1. Ti4GaAlN2 in P-6m2: OFR2 mean density of states in a window of roughly ±0.2 eV centred on EF 0.428 states/eV per atom
2. SrCa2LaRu in P4/mmm: DFT (r2SCAN) heat of formation -0.05 eV atom⁻¹
3. Sr5MgSeS5 in Cm: DFT (r2SCAN) mean separation ⟨d⟩ between sulfur and its 6 closest neighbors 2.973 Å, mean separation ⟨d⟩ between selenium and its 6 closest neighbors 3.035 Å
4. La3YBi4 in Cmmm: hybrid DFT (HSE06) bulk modulus 53 GPa
5. W3VCN in Imm2, +1.5% equibiaxial strain in (010): r2SCAN-L mean density of states in a window of roughly ±0.2 eV centred on EF 0.412 states/eV per atom
6. AgCd2InS4 in I-42m, at 6 GPa: DFT (LDA) average volume per atom 21.7 Å³ per atom
7. Cs2NiPdCoS4 in C2/m: DFT-PBEsol average volume per atom 24.3 Å³ per atom
8. TiAg3 in P63/mmc, +2% equibiaxial strain in (0001): DFT (r2SCAN) (remark: doubtful) frequency of the lowest Γ-point optical mode (negative values denote imaginary frequencies) -156.2 cm-1
9. L10 iron platinum, ε_[100] = +3%, uniaxial: HSE12s frequency of the lowest Γ-point optical mode (negative values denote imaginary frequencies) 162.5 cm-1
10. TiSnS2Te2 in C2: DFT-PBEsol Voigt–Reuss–Hill shear modulus 4.01 GPa, Hill Young's modulus EH 10.36 GPa, polycrystalline Poisson's ratio ν (Hill average) 0.294, speed of sound (longitudinal, polycrystalline) 1.826 km/s, transverse elastic wave velocity in the polycrystal 0.987 km/s
11. W3MoC4 in P-6m2: hybrid DFT (HSE06) computed bandgap 0.00 eV
12. TlGaPAs in R3m: DFT (r2SCAN) ρ_calc 6.282 g/cc, average nearest-neighbor distance 2.468 Å, cell length a 4.130 Å, lattice parameter c 40.79 Å, mean distance between the thallium site and the 4 closest atoms 2.610 Å
13. In2GaN3 in P-3m1, ε_[0001] = +1.5%, uniaxial: GW (G0W0@HSE06) computed smallest direct gap 1.556 eV
14. Cd5Cu in Pmmm: hybrid DFT (HSE06) frequency of the lowest Γ-point optical mode (negative values denote imaginary frequencies) 32.82 cm-1
15. Ni4CdSb in C2/m: DFT (r2SCAN) frequency of the lowest Γ-point optical mode (negative values denote imaginary frequencies) -63.82 cm-1
16. HfTi2Te6 in P-31m: rev-vdW-DF2 average volume per atom 28.9 Å³ per atom